Calculated properties

As measured, MnGeO3 (orthopyroxene (enstatite type), Pbca) has a refractive index of 1.826 (single crystal, at 589 nm, least principal value). With r2SCAN+U shifted to the HSE06 gap, we obtain for MnGeO3 [C2/c] a refractive index n (λ → ∞) of 1.87, an ε_∞ of 3.50, a refractive index at a wavelength of 589 nm of 1.91, a zero-frequency electronic birefringence Δn(0) of 0.035, a Δn at 589 nm of 0.036 and an Abbe value of 28.
Calculations on Ca2SrTe3 [Immm, no. 71] with r2SCAN+rVV10 shifted to the HSE06 gap yield a refractive index n (λ → ∞) of 2.39, an ε_∞ of 5.72, a refractive index at a wavelength of 589 nm of 2.57, a zero-frequency electronic birefringence Δn(0) of 0.002, a Δn at 589 nm of 0.003 and an optical absorption edge at 1 μm⁻¹ (direct transitions only) of 3.30 eV.
With r2SCAN shifted to the HSE06 gap, we obtain for RuSr2Na3O6 [C2/m, no. 12] a refractive index n (λ → ∞) of 1.99, an ε_∞ of 3.94, a refractive index at a wavelength of 589 nm of 2.08, a zero-frequency electronic birefringence Δn(0) of 0.054, a Δn at 589 nm of 0.060 and an Abbe value of 12.
With r2SCAN shifted to the HSE06 gap, we obtain for PtCsAtO6 [P312, no. 149] a refractive index n (λ → ∞) of 2.27, an ε_∞ of 5.14, a refractive index at a wavelength of 589 nm of 2.95, a zero-frequency electronic birefringence Δn(0) of 0.484, a Δn at 589 nm of 1.300 and an optical absorption edge at 1 μm⁻¹ (direct transitions only) of 2.29 eV.
With r2SCAN+rVV10 shifted to the HSE06 gap, we obtain for N2H7PO4 [P2_12_12_1, no. 19] a refractive index n (λ → ∞) of 1.55, an ε_∞ of 2.41, a refractive index at a wavelength of 589 nm of 1.56, a zero-frequency electronic birefringence Δn(0) of 0.010, a Δn at 589 nm of 0.010 and an Abbe value of 86.
With r2SCAN+rVV10 shifted to the HSE06 gap, we obtain for YBr [R-3m] a refractive index n (λ → ∞) of 3.11, an ε_∞ of 9.64, a refractive index at a wavelength of 589 nm of 3.81, a zero-frequency electronic birefringence Δn(0) of 0.389, a Δn at 589 nm of 1.542 and an optical absorption edge at 1 μm⁻¹ (direct transitions only) of 1.20 eV.
With r2SCAN+rVV10 shifted to the HSE06 gap, we obtain for SnZrTe3 [Pnma, no. 62] a refractive index n (λ → ∞) of 3.78, an ε_∞ of 14.3, a refractive index at a wavelength of 589 nm of 3.89, a zero-frequency electronic birefringence Δn(0) of 0.434, a Δn at 589 nm of 1.074 and an optical absorption edge at 1 μm⁻¹ (direct transitions only) of 0.67 eV.
With r2SCAN+U shifted to the HSE06 gap, we obtain for GeV2O6 [P-1] a refractive index n (λ → ∞) of 2.28, an ε_∞ of 5.21, a refractive index at a wavelength of 589 nm of 2.43, a zero-frequency electronic birefringence Δn(0) of 0.500, a Δn at 589 nm of 0.655 and an optical absorption edge at 1 μm⁻¹ (direct transitions only) of 2.57 eV.
Calculations on PbSe2 [Pnnm, no. 58] with r2SCAN+rVV10 shifted to the HSE06 gap yield a refractive index n (λ → ∞) of 3.42, an ε_∞ of 11.7, a refractive index at a wavelength of 589 nm of 3.09, a zero-frequency electronic birefringence Δn(0) of 1.046, a Δn at 589 nm of 1.701 and an optical absorption edge at 1 μm⁻¹ (direct transitions only) of 1.09 eV.
Calculations on C24H36N2O6S2 [P-1, no. 2] with r2SCAN+rVV10 shifted to the HSE06 gap yield a refractive index n (λ → ∞) of 1.77, an ε_∞ of 3.12, a refractive index at a wavelength of 589 nm of 1.85, a zero-frequency electronic birefringence Δn(0) of 0.392, a Δn at 589 nm of 0.513 and an Abbe value of 8.8.
Calculations on InYPbCl6 [P-31c, no. 163] with r2SCAN shifted to the HSE06 gap+SOC yield a refractive index n (λ → ∞) of 1.92, an ε_∞ of 3.68, a refractive index at a wavelength of 589 nm of 1.99, a zero-frequency electronic birefringence Δn(0) of 0.053, a Δn at 589 nm of 0.058 and an Abbe value of 17.
With r2SCAN shifted to the HSE06 gap, we obtain for Ba3In2H6P6O18 [R-3, no. 148] a refractive index n (λ → ∞) of 1.63, an ε_∞ of 2.64, a refractive index at a wavelength of 589 nm of 1.64, a zero-frequency electronic birefringence Δn(0) of 0.006, a Δn at 589 nm of 0.007 and an Abbe value of 65.
With r2SCAN shifted to the HSE06 gap+SOC, we obtain for URb2O2S2 [C2/m, no. 12] a refractive index n (λ → ∞) of 2.05, an ε_∞ of 4.18, a refractive index at a wavelength of 589 nm of 2.21, a zero-frequency electronic birefringence Δn(0) of 0.323, a Δn at 589 nm of 0.562 and an optical absorption edge at 1 μm⁻¹ (direct transitions only) of 2.49 eV.
With r2SCAN+rVV10 shifted to the HSE06 gap, we obtain for NbKFr2Te4 [I-42m, no. 121] a refractive index n (λ → ∞) of 2.37, an ε_∞ of 5.60, a refractive index at a wavelength of 589 nm of 2.91, a zero-frequency electronic birefringence Δn(0) of 0.019, a Δn at 589 nm of 0.034 and an optical absorption edge at 1 μm⁻¹ (direct transitions only) of 1.87 eV.
Calculations on Ag2SiS3 [P2_1/c, no. 14] with r2SCAN shifted to the HSE06 gap yield a refractive index n (λ → ∞) of 2.38, an ε_∞ of 5.68, a refractive index at a wavelength of 589 nm of 2.51, a zero-frequency electronic birefringence Δn(0) of 0.053, a Δn at 589 nm of 0.060 and an optical absorption edge at 1 μm⁻¹ (direct transitions only) of 2.90 eV.
With r2SCAN shifted to the HSE06 gap+SOC, we obtain for MoWSe3S [P3m1, no. 156] a refractive index n (λ → ∞) of 3.52, an ε_∞ of 12.4, a refractive index at a wavelength of 589 nm of 4.37, a zero-frequency electronic birefringence Δn(0) of 0.745, a Δn at 589 nm of 1.496 and an optical absorption edge at 1 μm⁻¹ (direct transitions only) of 1.65 eV.
Calculations on CuGdS2 [P2_1/c, no. 14] with r2SCAN shifted to the HSE06 gap yield a refractive index n (λ → ∞) of 2.82, an ε_∞ of 7.96, a refractive index at a wavelength of 589 nm of 3.17, a zero-frequency electronic birefringence Δn(0) of 0.090, a Δn at 589 nm of 0.185 and an optical absorption edge at 1 μm⁻¹ (direct transitions only) of 2.25 eV.
Calculations on Co2CeCs2O6 [R-3m, no. 166] with r2SCAN+U shifted to the HSE06 gap yield a refractive index n (λ → ∞) of 1.98, an ε_∞ of 3.92, a refractive index at a wavelength of 589 nm of 2.07, a zero-frequency electronic birefringence Δn(0) of 0.266, a Δn at 589 nm of 0.331 and an Abbe value of 13.
Calculations on Hg3GeTe2F6 [C2/m, no. 12] with r2SCAN+rVV10 shifted to the HSE06 gap yield a refractive index n (λ → ∞) of 2.34, an ε_∞ of 5.48, a refractive index at a wavelength of 589 nm of 2.53, a zero-frequency electronic birefringence Δn(0) of 0.267, a Δn at 589 nm of 0.338 and an Abbe value of 8.7.
With r2SCAN shifted to the HSE06 gap, we obtain for TaK2SbO6 [Fm-3m, no. 225] a refractive index n (λ → ∞) of 1.97, an ε_∞ of 3.88, a refractive index at a wavelength of 589 nm of 2.01, an Abbe value of 35, an optical absorption edge at 1 μm⁻¹ (direct transitions only) of 5.59 eV and a calculated absorption onset relative to the band gap of 1.15 eV.
With r2SCAN+rVV10 shifted to the HSE06 gap, we obtain for AuAt [C2/m, no. 12] a refractive index n (λ → ∞) of 2.82, an ε_∞ of 7.95, a refractive index at a wavelength of 589 nm of 3.25, a zero-frequency electronic birefringence Δn(0) of 0.170, a Δn at 589 nm of 0.482 and an optical absorption edge at 1 μm⁻¹ (direct transitions only) of 1.68 eV.
With r2SCAN+rVV10 shifted to the HSE06 gap, we obtain for Bi2TbNa3Se6 [C2/m, no. 12] a refractive index n (λ → ∞) of 2.87, an ε_∞ of 8.21, a refractive index at a wavelength of 589 nm of 3.24, a zero-frequency electronic birefringence Δn(0) of 0.233, a Δn at 589 nm of 0.369 and an optical absorption edge at 1 μm⁻¹ (direct transitions only) of 2.89 eV.
With r2SCAN shifted to the HSE06 gap, we obtain for TmErLi2S4 [P2/m, no. 10] a refractive index n (λ → ∞) of 2.32, an ε_∞ of 5.38, a refractive index at a wavelength of 589 nm of 2.43, a zero-frequency electronic birefringence Δn(0) of 0.095, a Δn at 589 nm of 0.117 and an Abbe value of 16.
Calculations on ZnCu5O8 [F-43m, no. 216] with r2SCAN shifted to the HSE06 gap yield a refractive index n (λ → ∞) of 2.95, an ε_∞ of 8.71, a refractive index at a wavelength of 589 nm of 3.56, an optical absorption edge at 1 μm⁻¹ (direct transitions only) of 2.28 eV, a calculated absorption onset relative to the band gap of 0.15 eV and an optical absorption edge at 10 μm⁻¹ (direct transitions only) of 2.48 eV.